Calculated properties

NbMoS4 in P-6m2 was studied in r2SCAN, for the best-conducting or the mean polarisation, where its photon energy at which the imaginary part of the interband dielectric function reaches 1 (highest-conductivity polarization or polarization average) equals 0.96 eV and its lowest plasmon energy for the electric field along the most conductive direction or averaged over directions equals 0.68 eV.
Within r2SCAN, for the best-conducting or the mean polarisation, orthorhombic Y<sub>2</sub>AsO in Pmmn is found to have a photon energy at which the imaginary part of the interband dielectric function reaches 1 (highest-conductivity polarization or polarization average) of 0.85 eV and a lowest plasmon energy for the electric field along the most conductive direction or averaged over directions of 0.82 eV.